Calculated properties

crystal	space group	case	functional	remark	WF [eV]
HgSiCSe	-	Si_Se⁰ defect in a sheet, in-plane strain ε_xx = ε_yy = +1.5%, 36 atoms per cell	WC	doubtful	4.4
NiPdGe₂	Pmn2₁	(010) surface, film thickness 11.2 Å	optB88-vdW	-	4.6